Computed values

HSE06 predicts that the (112̄0) face of LaZnAsN (R3m) (7.9-Å-thick slab) has a computed VBM–CBM gap of 0.0 eV.

r2SCAN predicts that neutral Ar in an interstitial position (Arᵢ) in Hf₆PdGa₂ intermetallic (P6̄2m) (supercell of 27 atoms) has a maximum displacement of a host atom from its unrelaxed position of 0.515 Å.

r2SCAN+D3(BJ) predicts that TiHf2NbO8 (Cmmm) has a highest spin moment of any atom of 0.696 μ_B.

LDA gives a 2D sheet of Ga₄Se₃S (Cm) (1 ML) (remark: doubtful) an electron affinity of 4.2 eV.

LDA predicts that the (101̄0) face of CaAg₂Ga intermetallic (R3̄m) (5.2-Å-thick slab) (remark: doubtful: it includes the strain energy of another functional's geometry) has a surface formation energy of 0.9 J/m^2.

r2SCAN gives Si substituting for Sn in chalcopyrite CdSnAs2 (I-42d) (1 in 10) a length of lattice vector a of 6.118 Å, a c of 11.92 Å, a mean distance between the dopant and its 4 nearest neighbours of 2.386 Å and a ΔV_atom/V_atom of -1.858 %.

HSE06 gives a neutral S vacancy (Vac_S) in vanadium palladium sulfide (VPdS₂) (P6̄m2) (supercell of 36 atoms) an average DOS within approximately ±0.4 eV of the Fermi level of 0.388 states/eV per atom.

rMS-RPBEl predicts that the (100) surface of Mg2Rh2Al (P4/mbm) (12.6 Å film) has an average DOS within approximately ±0.2 eV of the Fermi level of 0.406 states/eV per atom.

Experiment gives Cs2O (R-3m) an electron affinity of 0.6 eV (approximate). LDA gives the (112̄0) face of anti-CdCl2-type Cs₂O (R3̄m) (6.2-Å-thick slab) an electron affinity of 2.0 eV.

PET-OMAD-S (machine-learned potential) predicts that a Ge atom occupying a Ga lattice site (Ge_Ga) in indium gallium sulfide (InGaS₃) (P6₁) (sublattice concentration 1/6) has a ΔE_sub of 1.4 eV.

LDA gives hafnium selenide (HfSe) (I4₁md) a computed VBM–CBM gap of 0.0 eV.

HSE06 predicts that the (010) face of monoclinic GdNbO₄ (11.0-Å-thick slab) has a valence band maximum below the vacuum level of 8.1 eV.